Simulation summary

HfZrO4 (space group Pc), Y atom occupying a Hf lattice site complexed with a Sc atom occupying a Hf lattice site, polar orthorhombic phase, alternating Hf/Zr (001) layers, charge state 0 by r²SCAN (remark: such values missed their lab check) -> initial-state ΔEB(O 1s) w.r.t. perfect crystal (one atom at r = 3.0 Å from defect center, higher-valued of 2 site types at this r) -0.15 eV, O 1s EB(defective) − EB(pristine) in the initial-state picture for an atom 3.1 Å from the defect centre -0.39 eV, O 1s EB(defective) − EB(pristine) in the initial-state picture for an atom 3.3 Å from the defect centre -0.31 eV, oxygen 1s initial-state core-level shift (CLS) in binding energy with respect to the pristine crystal, for the one atom with the lower value among 2 inequivalent types 3.4 Å from the center of the defect -0.32 eV, initial-state ΔEB(O 1s) w.r.t. perfect crystal (one atom at r = 3.4 Å from defect center, higher-valued of 2 site types at this r) -0.06 eV, O 1s EB(defective) − EB(pristine) in the initial-state picture for an atom 3.8 Å from the defect centre 2.81 eV